First-principles data

At the DFT (PBEsol) level, monoclinic Pb5Se4Te(100) (space group C2/m) (12.6 Å slab) shows a mean nearest-neighbour distance of 2.890 Å, a film thickness (nucleus to nucleus) of 11.17 Å and a minimum atomic pair distance r_min of 2.802 Å.
According to r2SCAN meta-GGA, orthorhombic ScIn2N3(100) (space group Cmc21) (16.0 Å slab) has an electron affinity χ of 4.1 eV.